- Cd<sub>3</sub>Hg<sub>4</sub>SSe<sub>6</sub> (space group Cm, #8): PET-MAD-S 1.6 (machine-learned potential) (remark: without LO-TO splitting) highest phonon wavenumber at q = 0 (without LO–TO splitting) 258 cm⁻¹